DFT results

| compound | symmetry | functional | formation energy [eV per atom] |
|---|---|---|---|
| orthorhombic RhPt<sub>5</sub> | Cmmm | r2SCAN | -0.01 |